Computed values

ordered In1.5Ga0.5SbBi in No. 5 by GGA-PBEsol => mean atomic volume 34.3 Å3/atom